First-principles data

According to DFT (r2SCAN), ordered Hf0.25Ti0.75Ru (Pmmm) has an interband imaginary permittivity ε″ at 0.5 eV of 14, an interband imaginary permittivity ε″ at 0.75 eV of 19, an interband imaginary permittivity ε″ at 1 eV of 18, an interband imaginary permittivity ε″ at 1.25 eV of 18, an interband imaginary permittivity ε″ at 1.5 eV of 19 and an interband imaginary permittivity ε″ at 2 eV of 36.
At the DFT (r2SCAN) level, LaRu3B2 (P6/mmm) shows an interband imaginary permittivity ε″ at 0.5 eV of 48, an interband imaginary permittivity ε″ at 0.75 eV of 59, an interband imaginary permittivity ε″ at 1 eV of 52, an interband imaginary permittivity ε″ at 1.25 eV of 27, an interband imaginary permittivity ε″ at 1.5 eV of 22 and an interband imaginary permittivity ε″ at 2 eV of 14.
According to DFT (r2SCAN), Au6Ca2Pd (P-3m1) has an interband imaginary permittivity ε″ at 0.5 eV of 94, an interband imaginary permittivity ε″ at 0.75 eV of 68, an interband imaginary permittivity ε″ at 1 eV of 33, an interband imaginary permittivity ε″ at 1.25 eV of 22, an interband imaginary permittivity ε″ at 1.5 eV of 24 and an interband imaginary permittivity ε″ at 2 eV of 16.
According to DFT (r2SCAN), NiPtScZr (F-43m) has an interband imaginary permittivity ε″ at 3 eV of 9.6 and an interband imaginary permittivity ε″ at 5 eV of 12.
At the DFT (r2SCAN) level, Pt2Y2Zr (P4/mbm) shows an interband imaginary permittivity ε″ at 3 eV of 11 and an interband imaginary permittivity ε″ at 5 eV of 9.5.
At the DFT (r2SCAN) level, Mg12Ag6Al (R-3) shows an interband imaginary permittivity ε″ at 3 eV of 4.9 and an interband imaginary permittivity ε″ at 5 eV of 1.5.
According to DFT (r2SCAN), YAlSi (I41md) has an interband imaginary permittivity ε″ at 0.5 eV of 72, an interband imaginary permittivity ε″ at 0.75 eV of 52, an interband imaginary permittivity ε″ at 1 eV of 41, an interband imaginary permittivity ε″ at 1.25 eV of 30, an interband imaginary permittivity ε″ at 1.5 eV of 25 and an interband imaginary permittivity ε″ at 2 eV of 23.
At the DFT (r2SCAN) level, Rb2KZnF6 (I4/m) shows an interband imaginary permittivity ε″ at 3 eV of 1.6 and an interband imaginary permittivity ε″ at 5 eV of 0.00.
At the DFT (r2SCAN) level, GaLa2Rh4Sn3 (P-4m2) shows an interband imaginary permittivity ε″ at 3 eV of 8.4 and an interband imaginary permittivity ε″ at 5 eV of 6.6.
At the DFT (r2SCAN) level, Nb6NiSn2 (P-62m) shows an interband imaginary permittivity ε″ at 0.5 eV of 79, an interband imaginary permittivity ε″ at 0.75 eV of 44, an interband imaginary permittivity ε″ at 1 eV of 43, an interband imaginary permittivity ε″ at 1.25 eV of 40, an interband imaginary permittivity ε″ at 1.5 eV of 36 and an interband imaginary permittivity ε″ at 2 eV of 26.
According to DFT (r2SCAN), BaIn2Mg4 (R-3m) has an interband imaginary permittivity ε″ at 3 eV of 15 and an interband imaginary permittivity ε″ at 5 eV of 1.9.
According to DFT (r2SCAN), Au2NbPd2 (C2/m) has an interband imaginary permittivity ε″ at 3 eV of 28 and an interband imaginary permittivity ε″ at 5 eV of 6.5.